DFT results

Calculations on AlCo (space group Pm-3m) (under uniaxial tension along [211], all other stress components relaxed) with r²SCAN (remark: not checked against measurements; run without spin, though a magnetic state lies lower at the highest stress) yield an engineering tensile strain at the peak stress of 17.5 %.

With r²SCAN+rVV10, we obtain for SnS2 (space group P-3m1) (1T polytype, uniaxial tension along [0001], all other stress components relaxed) (remark: not checked against measurements) an engineering tensile strain at the peak stress of 11.2 %.

With r²SCAN, we obtain for CoPtO2 (space group R-3m) (delafossite lattice, stretched along [10-10] under uniaxial stress, all other stresses vanishing) (remark: not checked against measurements) an engineering tensile strain at the peak stress of 20 %.